Computed values

When ScTlF6 (space group R-3, rhombohedral) is calculated with PBEsol, the elastic stiffness coefficient c33 is 43.27 GPa, the elastic stiffness coefficient c44 is 28.16 GPa, the VRH Poisson's ratio is -0.135, the longitudinal sound velocity v_l (polycrystalline) is 2.402 km s⁻¹, the polycrystalline transverse sound velocity is 1.797 km s⁻¹ and the Debye temperature from elastic constants is 228.2 K.
When WTi2Ge2 (space group P4/mbm, tetragonal) is calculated with HSEsol, the calculated band gap E_g is 0.0 eV.
When Cu3Pt2Ir2 (space group C2/m, monoclinic) is calculated with optPBE-vdW, the density of states N(E) averaged over approximately E_F ± 0.2 eV is 0.932 states/eV per atom.
When zinc pyrophosphate (Zn2P2O7) (space group P21/c, monoclinic) is calculated with PBEsol+U, the m_e* is 0.41 m_e.
When SnCu6O8 (space group Fm-3m, cubic) is calculated with MACE-MPA-0 (machine-learned potential), the Voigt–Reuss–Hill shear modulus is 31.36 GPa, the modulus of elasticity (Hill average) is 86.88 GPa, the elastic stiffness coefficient c11 is 176.2 GPa, the elastic stiffness coefficient c12 is 101.2 GPa, the elastic stiffness coefficient c44 is 27.83 GPa and the VRH Poisson's ratio is 0.385.
We ran LDA on ZnMgO2 (space group R3m, rhombohedral) and found that its cell volume per atom is 11 A^3/atom.
We ran LDA on Sc2Si4O11 (space group P-1, triclinic) (-1.6% strain applied along the [100] axis) (remark: doubtful) and found that its directionally averaged hole effective mass (harmonic mean) is 5.927 m_e.
When Ti8InC4 (space group I4/m) is calculated with mBEEF (remark: doubtful: it includes the strain energy of another functional's geometry), the ΔE_f is -0.7 eV/atom.
We ran r2SCAN on Th2ZrO6 (space group P-3m1) (remark: doubtful) and found that its directionally averaged hole effective mass (harmonic mean) is 1.882 m_e.
We ran PBEsol on V2TaSi6 (space group C222, orthorhombic) (ε_biax = -1.5% in the (001) plane) and found that its calculated band gap E_g is 0.0 eV.
We ran SevenNet-l3i5 (machine-learned potential) on Nb2LiKO6 (space group Amm2, orthorhombic) and found that its frequency of the lowest Γ-point optical mode (negative values denote imaginary frequencies) is -171.2 cm-1.
We ran PBEsol on Au2V (space group P6/mmm, hexagonal) (remark: not the ground state; doubtful) and found that its Debye temperature from elastic constants is 238.5 K.
We ran HSE06 on Ge4Sb2S7 (space group R-3m) (-3% uniaxial strain along [1-100]) and found that its calculated lowest direct bandgap is 0.490 eV.
We ran r2SCAN on Ga4NP3 (space group P3m1) (-1% uniaxial strain along [1-100]) and found that its average transverse strain is 0.252 %.
When Ga4ZnHg3Sr2 (space group P-4m2, tetragonal) is calculated with LDA, the density of states N(E) averaged over approximately E_F ± 0.2 eV is 0.345 states/eV per atom.
When Ge2N2O (space group Cmc21) (+1.5% uniaxial strain along [100], other dimensions held) is calculated with HSE06, the calculated lowest direct bandgap is 4.423 eV, the ΔE vs. the undeformed cell is 1.729 meV atom⁻¹ and the uniaxial stress (tension positive) is 3.042 GPa.
When Fe4Ir2GaSi (space group P-4m2) is calculated with r2SCAN, the elastic stiffness coefficient c13 is 198.5 GPa, the elastic stiffness coefficient c33 is 234.3 GPa, the elastic stiffness coefficient c44 is 127.7 GPa, the largest local magnetic moment (spin contribution) is 3.024 μB, the VRH Poisson's ratio is 0.370 and the longitudinal sound velocity v_l (polycrystalline) is 4.973 km s⁻¹.
When orthorhombic lanthanum tantalate ([001], [100] shear strain component = +0.75%) is calculated with PBEsol, the ΔE vs. the undeformed cell is 0.233 meV atom⁻¹ and the τ is 0.746 GPa.
We ran HSE06 on Nb2La2SiO9 (space group C2/m, monoclinic) and found that its calculated band gap E_g is 1.1 eV.
When Ti2TaHfO8 (space group C2/m, monoclinic) is calculated with r2SCAN, the cell volume per atom is 11 A^3/atom.
We ran EAM (force field) on Cu3Ni12Co (space group P4/mmm, tetragonal) and found that its frequency of the lowest Γ-point optical mode (negative values denote imaginary frequencies) is 82.79 cm-1.
When Ga2ZnHf (space group P4/mmm, tetragonal) is calculated with PBEsol, the elastic stiffness coefficient c13 is 73.54 GPa, the elastic stiffness coefficient c33 is 220.4 GPa, the elastic stiffness coefficient c44 is 68.46 GPa, the VRH Poisson's ratio is 0.254, the longitudinal sound velocity v_l (polycrystalline) is 4.610 km s⁻¹ and the polycrystalline transverse sound velocity is 2.647 km s⁻¹.
We ran PET-OMat-S (machine-learned potential) on VCr3MgTe8 (space group R3m, rhombohedral) (remark: without LO-TO splitting) and found that its ω_max(Γ) is 274 cm-1.
We ran PBEsol on Ag2InSb (space group P21/m, monoclinic) and found that its cell volume per atom is 21 A^3/atom.